Simulation summary

[r2SCAN+SOC] Nb4Ta3Mo2 intermetallic (P-3m1), 6 GPa (remark: doubtful): density of states within about 0.2 eV of the Fermi level = 0.959 states/eV per atom
[DFT (PBEsol)] Na4SrCSe (P-6m2): density of states within about 0.2 eV of the Fermi level = 0.226 states/eV per atom
[AM05] SrPtCd6 intermetallic (P4/mmm), in the SrPtIn6 lattice: density of states within about 0.2 eV of the Fermi level = 0.529 states/eV per atom
[r2SCAN+SOC] Na2FeRuS6 (sodium iron ruthenium sulfide) (R-3): density of states within about 0.2 eV of the Fermi level = 0.675 states/eV per atom, largest spin moment on one atom = 2.569 μB, largest orbital moment on one atom, in size = 0.029 μB
[DFT-LDA] Mo4NiGaC2 (P-6m2), on the lattice of V4NiGaC2: density of states within about 0.2 eV of the Fermi level = 0.846 states/eV per atom
[r2SCAN meta-GGA] Mg4GaPb5 (P4/mmm), on the lattice of Mg4GaSn5: density of states within about 0.2 eV of the Fermi level = 0.375 states/eV per atom
[rev-vdW-DF2] niobium (Pm-3n): density of states within about 0.2 eV of the Fermi level = 1.455 states/eV per atom
[DFT (PBEsol)] Ti2GaN (titanium gallium nitride) (R-3m): density of states within about 0.2 eV of the Fermi level = 0.430 states/eV per atom, mean Fermi velocity = 3.155 10⁵ m/s, shear modulus (Hill average) = 103.5 GPa, Young's modulus (Hill average) = 257.3 GPa, elastic constant C11 = 322.8 GPa, elastic constant C12 = 79.70 GPa
[AM05] Ba5AuZn4 intermetallic (P4/mmm), -1.5% [100] uniaxial strain: density of states within about 0.2 eV of the Fermi level = 0.795 states/eV per atom
[DFT (PBEsol)] Ba2Au5Sb2P (P-4m2) (remark: doubtful): density of states within about 0.2 eV of the Fermi level = 0.271 states/eV per atom
[DFT (PBEsol)] ZrTi5C4 (P3m1): density of states within about 0.2 eV of the Fermi level = 0.305 states/eV per atom
[DFT (PBEsol)] strontium mononitride (C2/m), under +6.75% shear between [100] and [010]: density of states within about 0.2 eV of the Fermi level = 0.520 states/eV per atom, energy relative to the unstrained cell = 6.002 meV/atom, shear stress = 1.372 GPa